First-principles data

- Ba3Si6N2O12 (space group P-3): PBE m_e* 0.48 m₀